First-principles data

DFT-HSE06 predicts that Zr2Si2TeSe (P4mm) (under biaxial strain of -1% in the (110) plane) has a density of states within about 0.2 eV of the Fermi level of 0.093 states/eV per atom, an energy relative to the unstrained cell of 2.210 meV/atom and a mean in-plane stress, positive in tension of -1.842 GPa.